Computed values

With rVV10, we obtain for Y4Se3SCl4 (Fmm2) ([100], [001] shear strain component = +2.25%) (remark: without LO-TO splitting) a maximum zone-center phonon frequency (no LO-TO splitting) of 271 cm-1.

With HSE12s, we obtain for CaSc2Rh3 (P4/mmm) (same cell size and shape as CaSc2Pt3) (remark: without LO-TO splitting) a maximum zone-center phonon frequency (no LO-TO splitting) of 262 cm-1.

Calculations on CdSnZn2Te4 (I-4) with PET-OMat-S (machine-learned potential) (remark: without LO-TO splitting) yield a maximum zone-center phonon frequency (no LO-TO splitting) of 160 cm-1.

With Stillinger-Weber (force field), we obtain for CdZn6S7 (R3m) (remark: without LO-TO splitting) a maximum zone-center phonon frequency (no LO-TO splitting) of 466 cm-1.